K2TiSi3O9 [R3] by r2SCAN meta-GGA → bulk elastic modulus 50 GPa